First-principles data

Si on C's site near the interface of nitrided SiO2 on the polar faces of 4H-SiC, 5.8 Å into the 4H-SiC from interface 2, the C face, (000-1), of 4H-SiC against nitrided SiO2, at a site bonded to 4 Si by r2SCAN meta-GGA (remark: one site in one model; shallow levels aren't counted) -> favored charge state with the Fermi energy at the 4H-SiC VBM 1 e, thermodynamically stable charge state with the Fermi level at the 4H-SiC CBM 0.00 e